First-principles data

## AgCu2Pt (#139), point defect Au_Cu, 1 of 16 replaced
r2SCAN results
lattice constant a: 4.036 Å
lattice constant c: 6.899 Å
mean distance from the doped site to its 12 nearest neighbours: 2.770 Å
change in volume per atom: 1.614 %